Computed values

crystal; space group; method; net moment [μB/atom]
As2Te6Cl4; C2; r2SCAN+D4; 0.0
Cs2PtHg; Fm-3m; r2SCAN; 0.0